Computed values

Formula & Case & Theory & Remark & Interatomic distance between bonded O and Mo atoms [Å] & Vertical distance above the highest heavy atom of the adsorbate-free surface [Å] \\
\hline
Ag(111) (clean surface) & O atom (in ClMoO2; bonded to Mo) of the adsorbed product of the step MoO2Cl2 → MoO2Cl* + Cl*, coverage = 0.87/nm2 & r2SCAN+rVV10 & the product may have lower forms & 1.71 & 2.6 \\